crystal; space group; system; theory; remark; result
Ba4Zr3TiO12; P4/mmm; -; r²SCAN; -; mean electron mass 0.82 m_e
Ti6ZnGa2; C2/m; -; r²SCAN; -; "interband ε2 (3 eV) 15; interband ε2 (5 eV) 7.2"
SrRuRhGe2; I-4m2; 99Ru Mössbauer resonance; r²SCAN; -; "isomer shift against Ru metal (Ru) -0.50 mm/s; quadrupole coupling (Ru) 0.14 mm/s; field gradient Vzz (Ru) 1.76 ×10²¹ V/m²; field gradient's asymmetry (Ru) 0.00"
CsIn5S8; C2/m; -; r²SCAN; -; "electron mass (along b) 0.19 m_e; electron mass (at 25° from [10−1]) 0.20 m_e; electron mass (at 13° from [101]) 0.28 m_e"
Ba2TmNbO6; Fm-3m; -; HSE06; 4f levels left out; computed band gap 4.5 eV
Pb3SI3Br; P21/m; -; r2SCAN shifted to the HSE06 gap + spin-orbit coupling; -; "computed onset above band gap 0.21 eV; onset of direct absorption at 10 per μm 2.82 eV; direct absorption at 589 nm 0.00 per μm; efficiency of an ideal solar cell 0.5 μm thick by direct absorption 14.3 %"
Zr2NbTe6; C2/m; -; r2SCAN+rVV10; -; "nearest neighbours (Nb–Te) 2.83 Å; nearest neighbours (Zr–Te) 2.87 Å"
LiAgSnCl4; Imma; -; r2SCAN+rVV10; -; "field gradient Vzz (Li) -0.047 ×10²¹ V/m²; field gradient's asymmetry (Li) 0.40; quadrupole coupling size (Li) 0.046 MHz; highest NQR line (Li) 0.023 MHz; field gradient Vzz (Ag) 3.44 ×10²¹ V/m²; field gradient's asymmetry (Ag) 0.25"